When tetragonal MgSi5 (space group #129) is calculated with DFT-r2SCAN, the heat of formation is 0.31 eV per atom.
When K3CuSb2 (space group P21) is calculated with DFT-r2SCAN, the heat of formation is -0.43 eV per atom.